DFT results

PET-OMat-S (machine-learned potential) run on FeBiTe (space group P21/c) finished: formation energy from the elements = 0.02 eV atom⁻¹
PET-MAD-S 1.6 (machine-learned potential) run on BeZn₅Se₆ (space group P3m1) finished: formation energy from the elements = -0.86 eV atom⁻¹
r2SCAN+rVV10 run on PdSiS₃ (space group C2/m) finished: formation energy from the elements = -0.69 eV atom⁻¹
SOGGA run on Pb₂Ge₃ (space group C2/m) (remark: doubtful: it includes the strain energy of another functional's geometry) finished: formation energy from the elements = 0.25 eV atom⁻¹
TPSS run on MgPt₂Ga (space group I4/mmm) finished: formation energy from the elements = -0.75 eV atom⁻¹
r2SCAN run on HfZrTaCu (space group I4/mmm) finished: formation energy from the elements = 0.06 eV atom⁻¹
r2SCAN+SOC run on Ta₂V₄C₃N₃ (space group P3m1) finished: formation energy from the elements = -0.82 eV atom⁻¹
PBEsol run on Hf₂ZrGeO₈ (space group C222) finished: formation energy from the elements = -3.01 eV atom⁻¹
PET-MAD-S 1.6 (machine-learned potential) run on Cd₃ZnS₃Te (space group R3m) finished: formation energy from the elements = -0.76 eV atom⁻¹
LAK run on ScTiPtGa (space group P4mm) finished: formation energy from the elements = -0.78 eV atom⁻¹
HSE06 run on Co₂SnPb₃ (space group Fmm2) finished: formation energy from the elements = 0.45 eV atom⁻¹
r2SCAN+rVV10+SOC run on Pb₃CdTe₃S (space group Pmmm) finished: formation energy from the elements = -0.43 eV atom⁻¹
PBEsol run on Ta₃HfV₂C₆ (space group P4mm) finished: formation energy from the elements = -0.62 eV atom⁻¹
r2SCAN+D3(BJ)-ATM run on Al2TeS (space group C2/m) finished: formation energy from the elements = -0.70 eV atom⁻¹
HSE06 run on Ti₃MoN₂ (space group Imm2) (remark: doubtful: it includes the strain energy of another functional's geometry) finished: formation energy from the elements = -1.12 eV atom⁻¹
PBEsol run on NbWMo2Si8 (space group P4/mmm) finished: formation energy from the elements = -0.55 eV atom⁻¹